Calculated properties

Within GAM, Hf replacing Nb (HfNb) (14-fold site) in ordered Ta0.5Nb0.5W1.75Mo0.25 (P3m1, trigonal) (substituted fraction x = 1/6) is found to have a substitution energy of 0.74 eV.
Nb substituting for Sc in L12 ScIr3 (Pm-3m) (1 in 8) was studied in SevenNet-0 (machine-learned potential), where its substitution energy equals -0.20 eV.